DFT results

Compound & Space group & Case & Method & Remark & Result \\
\hline
CdMg$_2$S$_2$Se & Imm2 & - & PET-OMat-S (machine-learned potential) & - & G$_{VRH}$ 17.62 GPa; E$_{Hill}$ 47.32 GPa; Poisson's ratio (Hill) 0.343; polycrystalline longitudinal elastic wave velocity v$_l$ 4.699 km s⁻¹; v$_t$ (polycrystal) 2.299 km s⁻¹; Debye temperature from elastic constants 262.1 K \\
TaNbCo2Si2 & P-4m2 & - & MACE-MPA-0 (machine-learned potential) & - & G$_{VRH}$ 71.02 GPa; E$_{Hill}$ 190.4 GPa; elastic stiffness constant C$_{11}$ 295.5 GPa; elastic stiffness constant C$_{12}$ 153.0 GPa; elastic stiffness constant C$_{13}$ 149.1 GPa; elastic stiffness constant C$_{33}$ 298.4 GPa \\
BaPd$_2$Sn & R-3m & - & MACE-MPA-0 (machine-learned potential) & - & G$_{VRH}$ 21.65 GPa; E$_{Hill}$ 55.74 GPa; elastic stiffness constant C$_{11}$ 105.5 GPa; elastic stiffness constant C$_{12}$ 44.81 GPa; elastic stiffness constant C$_{13}$ 15.06 GPa; elastic stiffness constant C$_{33}$ 59.63 GPa \\
RbInSnBr$_6$ & P312 & - & DFT (PBEsol) & - & G$_{VRH}$ 3.16 GPa; E$_{Hill}$ 8.65 GPa; elastic stiffness constant C$_{11}$ 21.28 GPa; elastic stiffness constant C$_{12}$ 15.88 GPa; elastic stiffness constant C$_{13}$ 8.43 GPa \\
Cr$_2$NiPt$_5$ & I4/mmm & - & MACE-MPA-0 (machine-learned potential) & - & G$_{VRH}$ 108.3 GPa; E$_{Hill}$ 281.9 GPa; maximum phonon frequency at Γ (simulation cell) 222.6 cm-1; ΔH$_{mix}$ relative to CrPt$_3$ (Pm-3m) and CrNi$_3$ (Pm-3m) -12.7 meV/atom; Poisson's ratio (Hill) 0.301; polycrystalline longitudinal elastic wave velocity v$_l$ 4.850 km s⁻¹ \\
ScSb$_2$O$_4$Cl & P4/mmm & - & PET-OMat-S+D3(BJ) (machine-learned potential) & - & G$_{VRH}$ 49.33 GPa; E$_{Hill}$ 124.4 GPa; elastic stiffness constant C$_{11}$ 192.1 GPa; elastic stiffness constant C$_{12}$ 119.1 GPa; elastic stiffness constant C$_{13}$ 37.93 GPa; elastic stiffness constant C$_{33}$ 95.31 GPa \\
Cd$_3$Al$_2$GaSb$_3$Te$_3$ & Cm & - & PET-MAD-S 1.6 (machine-learned potential) & - & G$_{VRH}$ 20.33 GPa; E$_{Hill}$ 52.70 GPa; maximum phonon frequency at Γ (simulation cell) 294.5 cm-1; ΔH$_{mix}$ relative to CdAlSbTe (R3m) and CdGaSbTe (R3m) 1.603 meV/atom; Poisson's ratio (Hill) 0.296; polycrystalline longitudinal elastic wave velocity v$_l$ 3.666 km s⁻¹ \\
CsZnAs & P4/nmm & - & DFT (PBEsol) & - & G$_{VRH}$ 14.54 GPa; E$_{Hill}$ 34.27 GPa; elastic stiffness constant C$_{11}$ 55.31 GPa; elastic stiffness constant C$_{12}$ 9.65 GPa; elastic stiffness constant C$_{13}$ 9.45 GPa; elastic stiffness constant C$_{33}$ 16.75 GPa \\
Rb$_2$K$_2$Na$_4$SeS$_3$ & I4mm & - & DFT (PBEsol) & - & G$_{VRH}$ 12.20 GPa; E$_{Hill}$ 31.25 GPa; maximum phonon frequency at Γ (simulation cell) 232.2 cm-1; ΔH$_{mix}$ relative to RbKNa$_2$Se$_2$ (P4mm) and RbKNa$_2$S$_2$ (P4mm) 3.936 meV/atom; Poisson's ratio (Hill) 0.281; polycrystalline longitudinal elastic wave velocity v$_l$ 3.901 km s⁻¹ \\
Na$_3$WO$_3$F$_3$ & R3 & - & Hartree-Fock & - & G$_{VRH}$ 27.52 GPa; E$_{Hill}$ 69.23 GPa; elastic stiffness constant C$_{11}$ 93.07 GPa; elastic stiffness constant C$_{12}$ 33.97 GPa; elastic stiffness constant C$_{13}$ 25.74 GPa \\
TlMgGaCl$_6$ & P312 & - & PET-OMat-S (machine-learned potential) & - & G$_{VRH}$ 8.47 GPa; E$_{Hill}$ 22.25 GPa; elastic stiffness constant C$_{11}$ 41.79 GPa; elastic stiffness constant C$_{12}$ 18.69 GPa; elastic stiffness constant C$_{13}$ 11.90 GPa; elastic stiffness constant C$_{33}$ 22.27 GPa \\
BaPt$_2$Zn$_3$ & P6/mmm & - & PET-MAD-S 1.6 (machine-learned potential) & - & G$_{VRH}$ 40.81 GPa; E$_{Hill}$ 106.4 GPa; elastic stiffness constant C$_{11}$ 120.5 GPa; elastic stiffness constant C$_{12}$ 50.86 GPa; elastic stiffness constant C$_{13}$ 85.45 GPa; elastic stiffness constant C$_{33}$ 174.4 GPa \\
GaAl$_2$P$_3$ & C222 & - & DFT (PBEsol) & - & G$_{VRH}$ 47.97 GPa; E$_{Hill}$ 121.4 GPa; Poisson's ratio (Hill) 0.265; empirically estimated Vickers hardness 7.243 GPa; polycrystalline longitudinal elastic wave velocity v$_l$ 7.140 km s⁻¹ \\
AgIn$_2$AsS$_2$ & I-4m2 & - & PET-MAD-S 1.6 (machine-learned potential) & - & G$_{VRH}$ 14.96 GPa; E$_{Hill}$ 41.09 GPa; elastic stiffness constant C$_{11}$ 86.74 GPa; elastic stiffness constant C$_{12}$ 30.98 GPa; elastic stiffness constant C$_{13}$ 46.66 GPa; elastic stiffness constant C$_{33}$ 64.44 GPa \\
Ca2La2Ag2SeS5 & Cm & - & SevenNet-0 (machine-learned potential) & - & G$_{VRH}$ 17.53 GPa; E$_{Hill}$ 46.76 GPa; Poisson's ratio (Hill) 0.334; polycrystalline longitudinal elastic wave velocity v$_l$ 3.923 km s⁻¹; v$_t$ (polycrystal) 1.959 km s⁻¹; Debye temperature from elastic constants 224.9 K \\
Hf$_2$WPd & P4/mmm & - & PET-OMat-S (machine-learned potential) & - & G$_{VRH}$ 50.36 GPa; E$_{Hill}$ 136.3 GPa; elastic stiffness constant C$_{11}$ 206.4 GPa; elastic stiffness constant C$_{12}$ 145.8 GPa; elastic stiffness constant C$_{13}$ 122.3 GPa; elastic stiffness constant C$_{33}$ 202.4 GPa \\
MgHf$_2$C & R3m & - & MACE-MPA-0 (machine-learned potential) & - & G$_{VRH}$ 40.36 GPa; E$_{Hill}$ 104.1 GPa; elastic stiffness constant C$_{11}$ 182.2 GPa; elastic stiffness constant C$_{12}$ 86.54 GPa; elastic stiffness constant C$_{13}$ 32.63 GPa; elastic stiffness constant C$_{33}$ 114.0 GPa \\
Ti2MoAu & Fm-3m & - & EAM (force field) & - & G$_{VRH}$ 35.87 GPa; E$_{Hill}$ 99.51 GPa; elastic stiffness constant C$_{11}$ 162.6 GPa; elastic stiffness constant C$_{12}$ 138.6 GPa; elastic stiffness constant C$_{44}$ 71.63 GPa; Poisson's ratio (Hill) 0.387 \\
In$_2$AlNP$_2$ & P3m1 & - & DFT (PBEsol) & - & G$_{VRH}$ 35.95 GPa; E$_{Hill}$ 94.61 GPa; elastic stiffness constant C$_{11}$ 137.4 GPa; elastic stiffness constant C$_{12}$ 58.65 GPa; elastic stiffness constant C$_{13}$ 52.37 GPa; elastic stiffness constant C$_{33}$ 172.5 GPa \\
Mg$_2$HgZn$_3$Te$_6$ & P3m1 & - & SevenNet-l3i5 (machine-learned potential) & - & G$_{VRH}$ 15.14 GPa; E$_{Hill}$ 40.01 GPa; elastic stiffness constant C$_{11}$ 61.26 GPa; elastic stiffness constant C$_{12}$ 26.59 GPa; elastic stiffness constant C$_{13}$ 22.62 GPa; elastic stiffness constant C$_{33}$ 68.93 GPa \\
CaPdAlGe & R3m & - & PET-MAD-S 1.6 (machine-learned potential) & - & G$_{VRH}$ 33.53 GPa; E$_{Hill}$ 86.69 GPa; elastic stiffness constant C$_{11}$ 142.1 GPa; elastic stiffness constant C$_{12}$ 69.51 GPa; elastic stiffness constant C$_{13}$ 34.88 GPa; elastic stiffness constant C$_{33}$ 92.50 GPa \\
H$_2$Ba$_2$SOI$_2$ & Cm & - & vdW-DF2 & - & G$_{VRH}$ 7.47 GPa; E$_{Hill}$ 20.18 GPa; Poisson's ratio (Hill) 0.351; polycrystalline longitudinal elastic wave velocity v$_l$ 2.803 km s⁻¹; v$_t$ (polycrystal) 1.343 km s⁻¹ \\
Zn5S3SeTe & R3m & - & Stillinger-Weber (force field) & - & G$_{VRH}$ 35.14 GPa; E$_{Hill}$ 94.39 GPa; elastic stiffness constant C$_{11}$ 170.1 GPa; elastic stiffness constant C$_{12}$ 86.24 GPa; elastic stiffness constant C$_{13}$ 67.32 GPa; elastic stiffness constant C$_{33}$ 132.2 GPa \\
TaPdCu & P-6m2 & - & MACE-MPA-0 (machine-learned potential) & - & G$_{VRH}$ 63.04 GPa; E$_{Hill}$ 170.4 GPa; elastic stiffness constant C$_{11}$ 316.0 GPa; elastic stiffness constant C$_{12}$ 166.2 GPa; elastic stiffness constant C$_{13}$ 97.97 GPa; elastic stiffness constant C$_{33}$ 364.8 GPa \\
AuInSb & P4/nmm & - & MACE-MPA-0 (machine-learned potential) & - & G$_{VRH}$ 4.86 GPa; E$_{Hill}$ 14.22 GPa; elastic stiffness constant C$_{11}$ 71.66 GPa; elastic stiffness constant C$_{12}$ 65.58 GPa; elastic stiffness constant C$_{13}$ 50.57 GPa; elastic stiffness constant C$_{33}$ 90.54 GPa \\
Cu$_2$GaBTe$_3$Se & P1 & - & PET-MAD-S 1.6 (machine-learned potential) & - & G$_{VRH}$ 32.33 GPa; E$_{Hill}$ 82.56 GPa; maximum phonon frequency at Γ (simulation cell) 487.7 cm-1; ΔH$_{mix}$ relative to Cu$_2$GaBSe$_4$ (I-4) and Cu$_2$GaBTe$_4$ (I-4) 14.02 meV/atom; Poisson's ratio (Hill) 0.277; polycrystalline longitudinal elastic wave velocity v$_l$ 4.175 km s⁻¹ \\
PtIr$_2$Cu & P4/mmm & - & HSEsol & - & G$_{VRH}$ 125.7 GPa; E$_{Hill}$ 330.7 GPa; elastic stiffness constant C$_{11}$ 478.2 GPa; elastic stiffness constant C$_{12}$ 206.2 GPa; elastic stiffness constant C$_{13}$ 252.9 GPa; elastic stiffness constant C$_{33}$ 334.7 GPa \\
LiPbIrH6 & F-43m & - & SevenNet-0 (machine-learned potential) & doubtful: the cell is unstable against strain in DFT & G$_{VRH}$ 8.52 GPa; E$_{Hill}$ 24.05 GPa; elastic stiffness constant C$_{11}$ 61.69 GPa; elastic stiffness constant C$_{12}$ 37.57 GPa; elastic stiffness constant C$_{44}$ 6.73 GPa; Poisson's ratio (Hill) 0.412 \\
CaIn$_2$Se$_4$ & I422 & - & PET-OMAD-S (machine-learned potential) & - & G$_{VRH}$ 16.02 GPa; E$_{Hill}$ 41.54 GPa; elastic stiffness constant C$_{11}$ 43.82 GPa; elastic stiffness constant C$_{12}$ 29.88 GPa; elastic stiffness constant C$_{13}$ 17.71 GPa; elastic stiffness constant C$_{33}$ 95.68 GPa \\
CaAuAs & P6$_3$mc & - & DFT (PBEsol) & - & G$_{VRH}$ 33.16 GPa; E$_{Hill}$ 84.88 GPa; elastic stiffness constant C$_{11}$ 160.7 GPa; elastic stiffness constant C$_{12}$ 88.20 GPa; elastic stiffness constant C$_{13}$ 28.50 GPa; elastic stiffness constant C$_{33}$ 62.53 GPa \\
HfScB4 & P6/mmm & 1 + 1 superlattice & PET-OMAD-S (machine-learned potential) & - & G$_{VRH}$ 196.9 GPa; E$_{Hill}$ 444.8 GPa; elastic stiffness constant C$_{11}$ 510.1 GPa; elastic stiffness constant C$_{12}$ 49.26 GPa; elastic stiffness constant C$_{13}$ 86.94 GPa; elastic stiffness constant C$_{33}$ 349.5 GPa \\
PdPtS$_2$ & I4$_1$22 & - & r2SCAN meta-GGA & - & G$_{VRH}$ 28.32 GPa; E$_{Hill}$ 79.08 GPa; maximum phonon frequency at Γ (simulation cell) 446.7 cm-1; ΔH$_{mix}$ relative to PtS (P42/mmc) and PdS (P42/mmc) -1.628 meV/atom; Poisson's ratio (Hill) 0.396 \\